DFT results

At the HSE06 level, Cu3TaTe2Se2 (Cmm2) shows a computed smallest direct gap of 2.37 eV, a computed band gap with SOC of 1.74 eV and a computed minimum direct band gap with spin-orbit coupling of 2.36 eV.

According to r2SCAN+rVV10, Tl2PuSnS4 (P2/m) has a tin electric field gradient (Vzz) of -1.22 ×10²¹ V/m² and an electric field gradient asymmetry η at the tin nucleus of 0.69.

At the r2SCAN+U level, quadruple perovskite Mn4Cu3YO12 shows a bulk modulus K of 220 GPa.

At the r2SCAN level, LaPtGaAl2 (I4mm) shows a closest Pt–Al contact distance of 2.49 angstrom, a closest Pt–Ga contact distance of 2.53 angstrom and a closest La–Ga contact distance of 3.19 angstrom.

According to r2SCAN+rVV10, β-rhenium(IV) chloride has a max. atomic-sphere spin moment ms of 1.26 μB and a relative energy of the lowest-lying non-altermagnetic spin structure (lowest altermagnet taken as zero) of -6.1 meV per magnetic atom.

At the r2SCAN level, Yb3Co2H12 (P-3m1) shows a cobalt electric field gradient (Vzz) of 0.71 ×10²¹ V/m², an electric field gradient asymmetry η at the cobalt nucleus of 0.00, an absolute value of the nuclear quadrupole coupling constant of cobalt of 7.22 MHz and a maximum cobalt nuclear quadrupole resonance (NQR) frequency of 1.55 MHz.

At the r2SCAN level, La3Pd2Ag9 (Immm) shows a bandwidth of hyperbolic dispersion of 0.00 eV and an average interband ε₂ between 800 and 2500 nm of 41.

At the r2SCAN+U level, MnIn2TeO8 (Cmmm) shows a G of 81.7 GPa, a Young's modulus (Y) of 213 GPa, a Poisson's ratio (μ) of 0.30, a theoretical density of 6.37 g/cm^3, a bulk modulus of 169 GPa and an AU of 2.7.